When the Si vacancy near the interface of a SiO₂ layer on 4H-SiC(11̄00) (interface 1, site 1.0 Å inside 4H-SiC, with 3 C and 1 O nearest neighbours bonded) is calculated with DFT-HSE06 (remark: one site in one model; the defect moves or rebonds away from this site; this method missed its lab check), the isotropic C-13 hyperfine coupling of the atom with the most spin (charge state -1) is 139.7 MHz.
When C on Ga's site with added H near the interface of Al2O3 on GaN(0001) (1.3 Å deep in GaN, interface 1, Ga-face (0001) GaN/Al₂O₃) is calculated with DFT-HSE06 (remark: one site in one model; the passivant doesn't stay bonded at the defect; this method missed its lab check), the isotropic C-13 hyperfine coupling of the atom with the most spin (charge state +1) is 218.3 MHz.
When near-interface C_O after H addition in a stack of amorphous Al₂O₃ on (001)-oriented bixbyite In₂O₃ (0.4 Å into the a-Al₂O₃ from interface 1) is calculated with DFT-HSE06 (remark: one site in one model; this method missed its lab check), the isotropic C-13 hyperfine coupling of the atom with the most spin (charge state 0) is 76.8 MHz.